Computed values

## tetragonal SiWO5 in #107
DFT (PBEsol) results
remark: doubtful
electron effective mass m*: 1.06 m_0